First-principles data

At the PBEsol level, cleavage along a (0001) plane doped with S at Co sites in cobalt (space group No. 194) (4.78 S atoms/nm² (1 per 4 primitive surface cells), charge-neutral supercell, cleaved between atomic layers 1.98 Å apart) (remark: not checked against measurements) shows a change in the rigid work of separation per S atom (from the pure crystal's) of -1.57 eV, a peak traction (in rigid separation) of 28.6 GPa and a relative change in the peak traction (from the pure crystal's) of -21.2 %.

According to RPBE on rescaled r²SCAN geometries, cleavage along a (0001) plane doped with S at Ru sites in ruthenium (space group No. 194) (3.95 S atoms/nm² (1 per 4 primitive surface cells), charge-neutral supercell, cleaved between atomic layers 2.13 Å apart) (remark: not checked against measurements) has a change in the rigid work of separation per S atom (from the pure crystal's) of -2.22 eV, a peak traction (in rigid separation, estimated at r2SCAN's peak opening) of 25.9 GPa and a relative change in the peak traction (from the pure crystal's, estimated at r2SCAN's peak opening) of -25.7 %.

At the r2SCAN level, cleavage along a (111) plane doped with S at Si sites in silicon (space group No. 227) (1.95 S atoms/nm² (1 per 4 primitive surface cells), charge-neutral supercell, cleaved between atomic layers 2.36 Å apart) (remark: not checked against measurements) shows a change in the rigid work of separation per S atom (from the pure crystal's) of -0.50 eV, a peak traction (in rigid separation) of 22.8 GPa and a relative change in the peak traction (from the pure crystal's) of 2.4 %.